Simulation summary

Calculations on a Ga atom (bonded to 4 O; 3.87 Å from the defect) (the higher in coupling of 2 such) at interstitial H (charge -1; as H on metal; nearest metals Zn at 1.8 Å, In at 1.9 Å, Zn at 2.5 Å, In at 3.4 Å and Zn at 3.5 Å) in a-InGaZnO4 obtained at a quenching rate of 3 K ps⁻¹ with DFT-r2SCAN (remark: such values missed their lab check; a learned potential made the glass; usually not the lowest form at this charge; includes a lasting rearrangement of the glass; the sign means little, as η is near 1) yield a quadrupole coupling C_Q of ⁷¹Ga of -16.6 MHz and a field-gradient asymmetry η of 0.91.